First-principles data

With HSE06 hybrid DFT, we obtain for the (010) surface of Mg2HgS3 [Fdd2] (6.1 Å film) a surface energy γ of 0.44 J/m².